Simulation summary

Rh2Sn (Pnma, #62), (110) facet, 8.4 Å film
functional: hybrid DFT (HSE06)
average DOS within approximately ±0.2 eV of the Fermi level: 0.514 states/eV per atom

Ba2Sr2Ca3 (P-1, #2)
functional: r2SCAN+SOC
average DOS within approximately ±0.2 eV of the Fermi level: 1.253 states/eV per atom

Pd6Ge2As (P-62m, #189), (10-10) facet, 17.8 Å film
functional: r2SCAN+rVV10
average DOS within approximately ±0.2 eV of the Fermi level: 0.224 states/eV per atom

Cu2HfP2 (P-3m1, #164)
functional: hybrid DFT (HSE06)
average DOS within approximately ±0.2 eV of the Fermi level: 0.079 states/eV per atom

CuIn2Sn2 (C2/c, #15), (010) facet, 11.5 Å film
functional: DFT (r2SCAN)
remark: doubtful
average DOS within approximately ±0.2 eV of the Fermi level: 0.317 states/eV per atom

BaAg4Sb2 (P42/mnm), (100) surface, 12.7 Å film
functional: r2SCAN+SOC
average DOS within approximately ±0.2 eV of the Fermi level: 0.271 states/eV per atom

EuAuAs (P63/mmc), (11-20) surface, 6.6 Å film
functional: DFT (r2SCAN)
average DOS within approximately ±0.2 eV of the Fermi level: 1.605 states/eV per atom
spin polarization P close to the Fermi level: 95.35 %
maximum spin magnetic moment on a single atom: 6.905 μB

Pd6CuZn2 (Fmmm, #69), (100) facet, 8.0 Å film
functional: vdW-DF-cx
remark: doubtful
average DOS within approximately ±0.2 eV of the Fermi level: 0.596 states/eV per atom

Fe4Ni, (10-11) surface slab, about 8 Å thick ({733} on the underlying cubic axes), with Cu for the outermost Fe
functional: DFT (r2SCAN)
average DOS within approximately ±0.2 eV of the Fermi level: 0.733 states/eV per atom
spin polarization P close to the Fermi level: -60.13 %
maximum spin magnetic moment on a single atom: 3.065 μB

Pu2Pt2In (P4/mbm, #127), (100) facet, 7.6 Å film
functional: optB86b-vdW
remark: not the ground state
average DOS within approximately ±0.2 eV of the Fermi level: 3.098 states/eV per atom
spin polarization P close to the Fermi level: 82.22 %
maximum spin magnetic moment on a single atom: 5.366 μB

IrRhNi2Al4 (P4/mmm, #123), (110) facet, 10.4 Å film
functional: DFT (r2SCAN)
average DOS within approximately ±0.2 eV of the Fermi level: 0.415 states/eV per atom

Mg2LaZn4 (I4/mmm), (100) surface, 10.4 Å film
functional: HISS+SOC
remark: doubtful
average DOS within approximately ±0.2 eV of the Fermi level: 0.364 states/eV per atom

B19′ TiPd, (010) facet, 11.3 Å film
functional: hybrid DFT (HSE06)
average DOS within approximately ±0.2 eV of the Fermi level: 0.792 states/eV per atom

TiAuAl, (11-20) surface slab, about 11 Å thick
functional: hybrid DFT (HSE06)
average DOS within approximately ±0.2 eV of the Fermi level: 0.518 states/eV per atom

BaY4In5 (P4/mmm, #123)
functional: hybrid DFT (HSE06)
remark: doubtful
average DOS within approximately ±0.2 eV of the Fermi level: 0.439 states/eV per atom

AgSb2Te4 (R-3m), sheet, 1 layer
functional: LDA (VWN)
average DOS within approximately ±0.2 eV of the Fermi level: 0.479 states/eV per atom

RuPtZnAl (F-43m, #216)
functional: rev-vdW-DF2
average DOS within approximately ±0.2 eV of the Fermi level: 0.295 states/eV per atom
mean Fermi velocity ⟨vF⟩: 7.789 10⁵ m/s

gold difluoride (Cmce, #64), two-dimensional structure, 4 layers
functional: HSE06+D3(BJ)
remark: doubtful: the k-mesh, or the interpolation on it, may be too coarse
average DOS within approximately ±0.2 eV of the Fermi level: 0.273 states/eV per atom

ThCd2 (P6/mmm, #191), (11-20) facet, 5.0 Å film
functional: DFT (r2SCAN)
remark: doubtful
average DOS within approximately ±0.2 eV of the Fermi level: 1.081 states/eV per atom

discandium carbide (P-3m1, #164)
functional: MS-PBEl
average DOS within approximately ±0.2 eV of the Fermi level: 0.781 states/eV per atom
mean Fermi velocity ⟨vF⟩: 2.197 10⁵ m/s

Ti2TaRu6Al3 (P-3m1), (10-10) surface, 3.7 Å film
functional: hybrid DFT (HSE06)
average DOS within approximately ±0.2 eV of the Fermi level: 0.419 states/eV per atom

Au2Zn3 (P-3m1), (10-10) surface, 11.1 Å film
functional: r2SCAN+D3(BJ)
average DOS within approximately ±0.2 eV of the Fermi level: 0.291 states/eV per atom

Hf3NbAl2 (P-3m1), (11-20) surface, 9.5 Å film
functional: vdW-DF-cx
average DOS within approximately ±0.2 eV of the Fermi level: 0.854 states/eV per atom

AgInBi (Immm, #71), (100) facet, 4.2 Å film
functional: HSE03
average DOS within approximately ±0.2 eV of the Fermi level: 0.451 states/eV per atom

Ir4CuAl5 (P4/mmm, #123), (101) facet, 8.8 Å film
functional: r2SCAN+D3(BJ)
average DOS within approximately ±0.2 eV of the Fermi level: 0.433 states/eV per atom

Y4Ag2InGa (R-3m, #166)
functional: DFT (r2SCAN)
average DOS within approximately ±0.2 eV of the Fermi level: 0.642 states/eV per atom

Ba3CaMg2 (P4/mmm, #123)
functional: DFT (LDA)
average DOS within approximately ±0.2 eV of the Fermi level: 1.110 states/eV per atom

FePt4Pd (P4/mmm), (110) surface, 3.9 Å film
functional: HISS
average DOS within approximately ±0.2 eV of the Fermi level: 0.372 states/eV per atom
spin polarization P close to the Fermi level: 6.58 %
maximum spin magnetic moment on a single atom: 3.531 μB

La2ScTe2S2 (I4/mmm, #139), (100) facet, 7.2 Å film
functional: hybrid DFT (HSE06)
average DOS within approximately ±0.2 eV of the Fermi level: 0.281 states/eV per atom

CoCu3Al4 (P4/mmm, #123), (110) facet, 10.3 Å film
functional: r2SCAN+rVV10
average DOS within approximately ±0.2 eV of the Fermi level: 0.246 states/eV per atom
spin polarization P close to the Fermi level: 5.17 %
maximum spin magnetic moment on a single atom: 1.211 μB

Y3Se2 (R-3c, #167)
functional: HSEsol
average DOS within approximately ±0.2 eV of the Fermi level: 0.620 states/eV per atom

Ti2Ru (I4/mmm, #139), (100) facet, 7.6 Å film
functional: r2SCAN+rVV10
average DOS within approximately ±0.2 eV of the Fermi level: 0.859 states/eV per atom